crystal & space group & case & functional & surface energy σ [J/m2] \\
\hline
Cs2AgAuTe2 & P-6m2 & (11-20) surface, 7.1 Å film & r2SCAN & 0.2 \\
AgAu$_{3}$Sc$_{2}$(110) & P4mm, No. 99 & 9.9-Å-thick slab & PET-OMAD-S (machine-learned potential) & 1.1 \\
Ru$_{4}$MnV$_{5}$(101) & P4/mmm, No. 123 & 11.5-Å-thick slab & PBEsol & 3.1 \\
TlCo$_{2}$Se$_{2}$(101) & I4/mmm, No. 139 & 10.9-Å-thick slab & PBEsol & 0.7 \\